First-principles data

| Crystal | Space group | Theory | Volume per atom [A^3/atom] |
|---|---|---|---|
| Pb$_3$SrNb$_2$O$_9$ | P$\bar{3}$m1, trigonal | MACE-MPA-0 (machine-learned potential) | 16 |